Computed values

Within DFT-r2SCAN, SrAg2 [Imma] is found to have a magnetic moment of 0.00 Bohr magnetons per atom.
orthorhombic BeNZr2 [Cmcm, orthorhombic] was studied in r²SCAN+rVV10, where its magnetic moment equals 0.00 Bohr magnetons per atom.
rhombohedral Ni3S8 [R-3, rhombohedral] was studied in DFT-r2SCAN, where its magnetic moment equals 0.10 Bohr magnetons per atom.
monoclinic Li4O5W [C2/m, monoclinic] was studied in r²SCAN+U, where its magnetic moment equals 0.00 Bohr magnetons per atom.
YHBr [R-3m] was studied in r²SCAN+rVV10, where its magnetic moment equals 0.00 Bohr magnetons per atom.
orthorhombic BaKNbO4 [Cmc21, orthorhombic] was studied in DFT-r2SCAN, where its magnetic moment equals 0.00 Bohr magnetons per atom.
Within r²SCAN+D4, rhombohedral BSe2Ta2 [R-3m, rhombohedral] is found to have a magnetic moment of 0.00 Bohr magnetons per atom.
Within DFT-r2SCAN, cubic InRuY2 [Fm-3m, cubic] is found to have a magnetic moment of 0.00 Bohr magnetons per atom.
Within DFT-r2SCAN, cubic CaPd3 [Pm-3m, cubic] is found to have a magnetic moment of 0.00 Bohr magnetons per atom.
monoclinic KMg4Rh2Sr3 [Pm, monoclinic] was studied in DFT-r2SCAN, where its magnetic moment equals 0.03 Bohr magnetons per atom.
K4AgCl5 [I4] was studied in r²SCAN+rVV10, where its magnetic moment equals 0.00 Bohr magnetons per atom.
tetragonal CaGa2H2Yb2 [I4/mmm, tetragonal] was studied in DFT-r2SCAN, where its magnetic moment equals 0.00 Bohr magnetons per atom.
hexagonal AuSbSr [P-6m2, hexagonal] was studied in DFT-PBEsol, where its magnetic moment equals 0.00 Bohr magnetons per atom.
monoclinic Cl2FGeRb [Cm, monoclinic] was studied in r²SCAN+rVV10, where its magnetic moment equals 0.00 Bohr magnetons per atom.
hexagonal C2Nb2PSc [P63/mmc, hexagonal] was studied in DFT-r2SCAN, where its magnetic moment equals 0.00 Bohr magnetons per atom.
Ca2ScNbO6 [C2/m] was studied in DFT-r2SCAN, where its magnetic moment equals 0.00 Bohr magnetons per atom.
Within r²SCAN+rVV10, Li3Ga2 [R-3m] is found to have a magnetic moment of 0.00 Bohr magnetons per atom.
Within DFT-r2SCAN, monoclinic Mg4PS4Sc [Pm, monoclinic] is found to have a magnetic moment of 0.00 Bohr magnetons per atom.
orthorhombic CaLa3N2Ni2 [Amm2, orthorhombic] was studied in DFT-r2SCAN, where its magnetic moment equals 0.00 Bohr magnetons per atom.
Within r²SCAN+rVV10, Zn2GeSiSb4 [I-4] is found to have a magnetic moment of 0.00 Bohr magnetons per atom.
monoclinic Cu2In5Li3O10 [P2/m, monoclinic] was studied in DFT-r2SCAN, where its magnetic moment equals 0.00 Bohr magnetons per atom.
rhombohedral strontium orthoborate [R-3c, rhombohedral] was studied in r²SCAN+rVV10, where its magnetic moment equals 0.00 Bohr magnetons per atom.
Within r²SCAN+rVV10, rhombohedral AgKO3Te [R3c, rhombohedral] is found to have a magnetic moment of 0.00 Bohr magnetons per atom.
orthorhombic BiCaLi [Pnma, orthorhombic] was studied in DFT-HSE06, where its magnetic moment equals 0.00 Bohr magnetons per atom.
rhombohedral InS2Y [R-3m, rhombohedral] was studied in DFT-r2SCAN, where its magnetic moment equals 0.00 Bohr magnetons per atom.
monoclinic antimony sesquioxide [C2/m, monoclinic] was studied in r²SCAN+rVV10, where its magnetic moment equals 0.00 Bohr magnetons per atom.
MnNiGaGe2 [P4/nmm] was studied in DFT-r2SCAN, where its magnetic moment equals 0.00 Bohr magnetons per atom.
tetragonal CdHLaSr [P4/nmm, tetragonal] was studied in rev-vdW-DF2, where its magnetic moment equals 0.00 Bohr magnetons per atom.
Within DFT-r2SCAN, rhombohedral AsNa8Pd3 [R-3m, rhombohedral] is found to have a magnetic moment of 0.00 Bohr magnetons per atom.
Within DFT-r2SCAN, tetragonal silver gallium germanium sulfide [I-4, tetragonal] is found to have a magnetic moment of 0.00 Bohr magnetons per atom.
ScFeGa4Si [P4/mmm] was studied in DFT-r2SCAN, where its magnetic moment equals 0.00 Bohr magnetons per atom.
Mg2GeO4 [Fd-3m] was studied in DFT-r2SCAN, where its magnetic moment equals 0.00 Bohr magnetons per atom.